Simulation summary

ωB97M-V//r²SCAN+rVV10 predicts that the reaction Sn (adatom) + Ga (top layer) → Sn (top layer) + Ga (adatom) (incorporation of an adatom) on clean GaAs(110) surface (1.35 nm² surface cell) (remark: not checked against measurements) has an incorporation energy (negative if favourable) of -0.14 eV.